monoclinic hafnium(IV) oxide, Tc-on-Hf substitution, total magnetic moment 1 μB for q = +2 and 2 μB for q = +1
functional: DFT-r2SCAN
remark: the host also self-traps holes; such barriers missed their lab check, and real ones can be far lower
classical barrier for hole capture at charge state +1 (configuration-coordinate diagram): 0.02 eV
Eb (Marcus), hole capture, q = +1: 0.02 eV

diamond cubic Si in Fd-3m, interstitial vanadium (V, which isn't a vacancy), net spin 4 μB at charge +1 and 5 μB at charge 0
functional: DFT-r2SCAN
remark: the spin is unsure; this level is far from its measurements; such barriers missed their lab check, and real ones can be far lower
electron capture barrier Eb (classical, CCD, initial charge state q = +1): 0.55 eV
Marcus barrier for electron capture in charge state +1: 0.39 eV

beta-Si3N4 in P63/m, interstitial Ti, net spin 2 μB at charge 0 and 1 μB at charge -1, in a metastable form at charge -1
functional: HISS
remark: one charge is never the lowest (negative U); such barriers missed their lab check, and real ones can be far lower
electron capture barrier Eb (classical, CCD, initial charge state q = 0): 0.05 eV
Marcus barrier for electron capture in charge state 0: 0.06 eV

low quartz (silicon(IV) oxide), pair made of a Mg-on-Si substitution and the H interstitial, total magnetic moment 1 μB for q = +2 and 0 μB for q = +1
functional: DD-r²SCAN
remark: it has rearranged away from the named sites; the same atoms are lower as another defect; such barriers missed their lab check, and real ones can be far lower
classical barrier for hole capture at charge state +1 (configuration-coordinate diagram): 0.06 eV
Eb (Marcus), hole capture, q = +1: 0.03 eV

InGaZnO4 (indium gallium zinc oxide) in No. 10, missing In atom, ordered-cation cell, In site, coordination number 6 (O), d_avg = 2.19 Å, M = 1 μB (q = 0), M = 2 μB (q = -1), metastable at q = 0
functional: DD-r²SCAN
remark: may be a broken-symmetry spin state; one charge is never the lowest (negative U); from an extrapolated curve; such barriers missed their lab check, and real ones can be far lower
classical barrier for hole capture at charge state -1 (configuration-coordinate diagram): 0.00 eV
Eb (Marcus), hole capture, q = -1: 0.00 eV

β-gallium sesquioxide in No. 12, N interstitial, overall spin moment 1 μB when the defect charge is +2, 2 μB when it is +1, metastable arrangement when it is +2
functional: DFT-r2SCAN
remark: from an extrapolated curve; such barriers missed their lab check, and real ones can be far lower
electron capture barrier Eb (classical, CCD, initial charge state q = +2): 0.22 eV
Marcus barrier for electron capture in charge state +2: 0.20 eV

wurtzite gallium mononitride in No. 186, N antisite on the Ga site, total magnetic moment 1 μB for q = +3 and 0 μB for q = +2
functional: DD-r²SCAN
remark: from an extrapolated curve; such barriers missed their lab check, and real ones can be far lower
electron capture barrier Eb (classical, CCD, initial charge state q = +3): 2.43 eV

monoclinic ZrO2 in P21/c, interstitial F, net spin 1 μB at charge 0 and 0 μB at charge -1, in a metastable form at charge 0
functional: DFT-HSE06
remark: the host also self-traps holes; from an extrapolated curve; such barriers missed their lab check, and real ones can be far lower
classical barrier for hole capture at charge state -1 (configuration-coordinate diagram): 0.01 eV
Eb (Marcus), hole capture, q = -1: 0.01 eV

α-Al2O3 in R-3c, Cd on Al's site, net spin 2 μB at charge +1 and 1 μB at charge 0
functional: DFT-r2SCAN
remark: the carrier changes its orbital on the way; a real capture probably passes through an excited state; such barriers missed their lab check, and real ones can be far lower
classical barrier for hole capture at charge state 0 (configuration-coordinate diagram): 0.01 eV
Eb (Marcus), hole capture, q = 0: 0.01 eV

zincblende SiGe, Re-on-Si substitution, ordered compound, not a random alloy, M_tot(q = +1) = 2 μB, M_tot(q = 0) = 1 μB
functional: DFT-HSE06
remark: such barriers missed their lab check, and real ones can be far lower
classical barrier for hole capture at charge state 0 (configuration-coordinate diagram): 0.00 eV
Eb (Marcus), hole capture, q = 0: 0.00 eV

zincblende gallium monoarsenide in No. 216, Pt-on-Ga substitution, total magnetic moment 2 μB for q = +1 and 3 μB for q = 0
functional: DFT-r2SCAN
remark: the spin is unsure; such barriers missed their lab check, and real ones can be far lower
electron capture barrier Eb (classical, CCD, initial charge state q = +1): 1.28 eV
Marcus barrier for electron capture in charge state +1: 1.93 eV
Eb (Marcus), hole capture, q = 0: 0.02 eV

wurtzite aluminium nitride in No. 186, C interstitial, total magnetic moment 1 μB for q = +1 and 2 μB for q = 0
functional: DFT-HSE06
remark: the spin is unsure; from an extrapolated curve; such barriers missed their lab check, and real ones can be far lower
classical barrier for hole capture at charge state 0 (configuration-coordinate diagram): 0.75 eV

zincite (zinc monoxide), N interstitial, total magnetic moment 2 μB for q = +1 and 1 μB for q = 0
functional: DFT-HSE06
remark: such barriers missed their lab check, and real ones can be far lower
electron capture barrier Eb (classical, CCD, initial charge state q = +1): 0.09 eV
classical barrier for hole capture at charge state 0 (configuration-coordinate diagram): 0.25 eV

CuAu-type InGaAs2, missing In atom, total magnetic moment 2 μB for q = -1 and 1 μB for q = -2
functional: DFT-HSE06
remark: from an extrapolated curve; such barriers missed their lab check, and real ones can be far lower
classical barrier for hole capture at charge state -2 (configuration-coordinate diagram): 0.27 eV

4H-carborundum, Pt interstitial, total magnetic moment 1 μB for q = -1 and 0 μB for q = -2
functional: DD-r²SCAN
remark: such barriers missed their lab check, and real ones can be far lower
electron capture barrier Eb (classical, CCD, initial charge state q = -1): 0.02 eV
Marcus barrier for electron capture in charge state -1: 0.02 eV

bixbyite In2O3 in Ia-3, vacancy of In, on the In site with 6 O neighbours at a mean 2.18 Å, net spin 1 μB at charge -2 and 0 μB at charge -3, in a metastable form at charge -2
functional: DFT-r2SCAN
remark: one charge is never the lowest (negative U); such barriers missed their lab check, and real ones can be far lower
electron capture barrier Eb (classical, CCD, initial charge state q = -2): 0.01 eV
Marcus barrier for electron capture in charge state -2: 0.02 eV